Computed values

the gas-phase reaction [YPh3]2 → 2 YPh3 was studied in ωB97M-V//PBE0-D3(BJ) (remark: not checked against measurements), where its ΔH<sub>diss</sub> at 298 K equals 311.8 kJ/mol, its Δ<sub>r</sub>G (298 K, 1 bar) equals 243 kJ/mol, its Δ<sub>r</sub>G (500 K, 1 bar) equals 194 kJ/mol and its Δ<sub>r</sub>G (700 K, 1 bar) equals 146 kJ/mol. Within rev-vdW-DF2//PBE0-D3(BJ), the gas-phase reaction Hf2Cl8 → 2 HfCl4 (remark: not checked against measurements) is found to have a heat of dissociation at 298 K of 20.8 kJ/mol. Within r2SCAN-D4//PBE0-D3(BJ), the gas-phase reaction [ZnCl2]2 → 2 ZnCl2 (remark: not checked against measurements) is found to have a ΔH<sub>diss</sub> at 298 K of 90.2 kJ/mol. the gas-phase reaction [MgF2]2 → 2 MgF2 was studied in ωB97M-V//PBE0-D3(BJ) (remark: not checked against measurements), where its ΔH<sub>diss</sub> at 298 K equals 246.6 kJ/mol, its Δ<sub>r</sub>G (298 K, 1 bar) equals 205 kJ/mol, its Δ<sub>r</sub>G (500 K, 1 bar) equals 175 kJ/mol and its Δ<sub>r</sub>G (700 K, 1 bar) equals 146 kJ/mol. Within r2SCAN-D4//PBE0-D3(BJ), the gas-phase reaction [InCl2(NMe2)]2 → 2 InCl2(NMe2) (remark: not checked against measurements) is found to have a ΔH<sub>diss</sub> at 298 K of 245.5 kJ/mol. Within ωB97M(2)//PBE0-D3(BJ), the gas-phase reaction [GaCl2(OAc)]2 → 2 GaCl2(OAc) (remark: not checked against measurements) is found to have a ΔH<sub>diss</sub> at 298 K of 103.3 kJ/mol. Within PBE0-D3(BJ), the gas-phase reaction [Ta(NH2)5]2 → 2 Ta(NH2)5 (remark: not checked against measurements) is found to have a ΔH<sub>diss</sub> at 298 K of 125.9 kJ/mol and a ΔS<sub>rxn</sub> at 298 K and 1 bar of 225 J/(mol K). Within CCSD(T)//PBE0-D3(BJ), the gas-phase reaction [GeF2]2 → 2 GeF2 (remark: not checked against measurements) is found to have a ΔH<sub>diss</sub> at 298 K of 86.9 kJ/mol. the gas-phase reaction Mo2I8 → 2 MoI4 was studied in rev-vdW-DF2//PBE0-D3(BJ) (remark: not checked against measurements; a ground state's spin is unsure), where its heat of dissociation at 298 K equals 34.5 kJ/mol. the gas-phase reaction [La(iBu)3]2 → 2 La(iBu)3 was studied in PBE0-D3(BJ) (remark: not checked against measurements), where its ΔH<sub>diss</sub> at 298 K equals 164.0 kJ/mol and its ΔS<sub>rxn</sub> at 298 K and 1 bar equals 204 J/(mol K). the gas-phase reaction [InMe3]2 → 2 InMe3 was studied in ωB97M(2)//PBE0-D3(BJ), where its ΔH<sub>diss</sub> at 298 K equals 34.7 kJ/mol. the gas-phase reaction [InMeCl2]2 → 2 InMeCl2 was studied in CCSD(T)//PBE0-D3(BJ), where its ΔH<sub>diss</sub> at 298 K equals 132.0 kJ/mol. Within PBE0-D3(BJ), the gas-phase reaction [Al(vinyl)3]2 → 2 Al(vinyl)3 (remark: not checked against measurements) is found to have a ΔH<sub>diss</sub> at 298 K of 111.4 kJ/mol and a ΔS<sub>rxn</sub> at 298 K and 1 bar of 172 J/(mol K). Within r2SCAN-D4//PBE0-D3(BJ), the gas-phase reaction [Sc(OSiMe3)3]2 → 2 Sc(OSiMe3)3 (remark: not checked against measurements) is found to have a ΔH<sub>diss</sub> at 298 K of 296.6 kJ/mol. Within rev-vdW-DF2//PBE0-D3(BJ), the gas-phase reaction Ta2(CH3O)10 → 2 Ta(CH3O)5 (remark: not checked against measurements) is found to have a heat of dissociation at 298 K of 131.8 kJ/mol. Within ωB97M-V//PBE0-D3(BJ), the gas-phase reaction [Cu(NMe2)]2 → 2 Cu(NMe2) (remark: not checked against measurements) is found to have a ΔH<sub>diss</sub> at 298 K of 246.4 kJ/mol, a Δ<sub>r</sub>G (298 K, 1 bar) of 188 kJ/mol, a Δ<sub>r</sub>G (500 K, 1 bar) of 147 kJ/mol and a Δ<sub>r</sub>G (700 K, 1 bar) of 107 kJ/mol. Within CCSD(T)//PBE0-D3(BJ), the gas-phase reaction [BH2(OMe)]2 → 2 BH2(OMe) (remark: not checked against measurements) is found to have a ΔH<sub>diss</sub> at 298 K of 46.6 kJ/mol. Within PBE0-D3(BJ), the gas-phase reaction [Be(OtBu)2]2 → 2 Be(OtBu)2 (remark: not checked against measurements) is found to have a ΔH<sub>diss</sub> at 298 K of 232.7 kJ/mol and a ΔS<sub>rxn</sub> at 298 K and 1 bar of 244 J/(mol K). Within CCSD(T)//PBE0-D3(BJ), the gas-phase reaction [BF3]2 → 2 BF3 (remark: not checked against measurements; the dimer is a loose pair) is found to have a ΔH<sub>diss</sub> at 298 K of 4.6 kJ/mol. the gas-phase reaction [Pb(NH2)2]2 → 2 Pb(NH2)2 was studied in ωB97M-V//PBE0-D3(BJ) (remark: not checked against measurements), where its ΔH<sub>diss</sub> at 298 K equals 147.0 kJ/mol, its Δ<sub>r</sub>G (298 K, 1 bar) equals 89 kJ/mol, its Δ<sub>r</sub>G (500 K, 1 bar) equals 47 kJ/mol and its Δ<sub>r</sub>G (700 K, 1 bar) equals 5 kJ/mol. the gas-phase reaction Ta2Br10 → 2 TaBr5 was studied in r2SCAN-D4//PBE0-D3(BJ) (remark: not checked against measurements), where its heat of dissociation at 298 K equals 41.8 kJ/mol. the gas-phase reaction [Sb(OH)3]2 → 2 Sb(OH)3 was studied in ωB97M(2)//PBE0-D3(BJ) (remark: not checked against measurements), where its ΔH<sub>diss</sub> at 298 K equals 67.7 kJ/mol. Within CCSD(T)//PBE0-D3(BJ), the gas-phase reaction [BH2Br]2 → 2 BH2Br (remark: not checked against measurements) is found to have a ΔH<sub>diss</sub> at 298 K of 88.7 kJ/mol. the gas-phase reaction [La(SiMe3)3]2 → 2 La(SiMe3)3 was studied in PBE0-D3(BJ) (remark: not checked against measurements), where its ΔH<sub>diss</sub> at 298 K equals 347.8 kJ/mol and its ΔS<sub>rxn</sub> at 298 K and 1 bar equals 271 J/(mol K).